BaSrZr2O6 (Pmm2), -1.5% biaxial strain in the (001) plane by MACE-MPA-0 (machine-learned potential) => cell volume per atom 15 Å^3/atom